Calculations on amorphous Ni40W30B20P10 with r2SCAN meta-GGA (remark: a learned potential made the glass; not converged) yield a S(300 K) of -0.2 μV K⁻¹.
Calculations on a-B20P14Si15Zr51 with r2SCAN meta-GGA (remark: a learned potential made the glass; not converged) yield a S(300 K) of -3.8 μV K⁻¹.
With r2SCAN meta-GGA, we obtain for amorphous B38Mo62 alloy (remark: a learned potential made the glass; not converged) a S(300 K) of -0.6 μV K⁻¹.
With r2SCAN meta-GGA, we obtain for a-Si56W44 (remark: a learned potential made the glass; not converged) a S(300 K) of -0.3 μV K⁻¹.